LaTaO4 [C2/c], neutral O vacancy (4-fold site), 24-atom cell, from the pure elements; r²SCAN (remark: doubtful: it includes the strain energy of another functional's geometry); formation energy 6.33 eV
orthorhombic LiO4Cl [Cmcm, No. 63]; PBE (remark: doubtful); hole mass (harmonic mean over directions) 4.109 m_e